rev-vdW-DF2 gives an ordered monolayer of the phosphonic acid C11H23O3P (R-PO(OH)2 → RPO3H* + H*, R = undec-10-enyl, H* on a surface anion) on bare (101) surface of anatase TiO₂ (Γ = 5.17 molecules nm⁻², 2/cell) (remark: this kind of calculation missed its lab check; such tilts were far too large; protons moved, so the layer isn't quite the equation's product) a mean tilt angle θ of the tails relative to the surface normal of 20.5 °.